- amorphous SiO2 surface bearing 4.1 Si-CH3 groups per square nanometer, etch step (*O)3Si(CH3) + HF(g) → (*O)2SiF(CH3) + *OH (HF breaking the Si-O back bond), four-coordinate Si site, Si-O = 1.61/1.64/1.66 Å and Si-C = 1.84 Å in the initial state, 1.66 Å bond dissociates, 1.45 nm² periodic cell: rev-vdW-DF2//r2SCAN+rVV10 (remark: not checked against measurements; one patch of a glass that a learned potential made; one site of one small amorphous model) ΔE_ads prior to reaction (< 0 when bound) -0.41 eV, product energy relative to the separated reactants at the best site found -1.82 eV
- H-terminated Si(111) (one H per surface Si atom), etch step (*Si)3Si• + FNO(g) → (*Si)3SiF + NO(g) (the dangling bond taking F from FNO), simulation cell of 1.15 nm²: HSE06-D3(BJ)//r2SCAN+rVV10 (remark: not checked against measurements) ΔE_ads prior to reaction (< 0 when bound) -1.13 eV
- H-covered 4H-SiC(0001) with bilayer steps, reaction CH4(g) + H* → CH3* + H2(g) (exchange with a surface group; the two bonds swap partners) at a surface C atom at a step's edge, 2.62 nm² cell: RPBE//r2SCAN+rVV10 (remark: not checked against measurements) adsorption energy of the reactant before it reacts (negative values mean binding) 0.07 eV, reaction energy ΔE, separated reactants → separated products 1.54 eV
- Si(001)-(2×1) with all other surface sites capped by H, reaction Si2H6(g) → SiH3* + SiH3* (dissociative adsorption) at the two atoms of one dimer (bare Ge and bare Ge), A = 2.36 nm² per surface cell: HSE06-D3(BJ)//r2SCAN+rVV10 (remark: not checked against measurements) adsorption energy of the reactant before it reacts (negative values mean binding) -0.58 eV, energy of the product relative to the separated reactants -2.44 eV
- β-Si3N4(0001) with 6.0 NH2 and 6.0 NH per nm², reaction Ru(dmbd)(CO)3 → Ru(dmbd)(CO)2* + CO (neutral ligand's displacement; dmbd = 2,3-dimethylbutadiene), 1.50 nm² cell: HSE06-D3(BJ)//r2SCAN+rVV10 (remark: not checked against measurements) adsorption energy of the reactant before it reacts (negative values mean binding) -0.62 eV, reaction energy ΔE, separated reactants → separated products 0.33 eV, E(adsorbed products) − E(separated reactants), before desorption 0.19 eV, product desorption energy 0.14 eV
- GaN(10-10) surface without adsorbates, reaction In(CH3)3(g) → In(CH3)2* + CH3* (dissociative adsorption; In(CH3)2 goes to the N atom and CH3 to the Ga atom) at two bonded surface atoms (bare Ga and bare N), A = 1.32 nm² per surface cell: HSE06-D3(BJ)//r2SCAN+rVV10 (remark: not checked against measurements) adsorption energy of the reactant before it reacts (negative values mean binding) -1.93 eV, energy of the product relative to the separated reactants -2.79 eV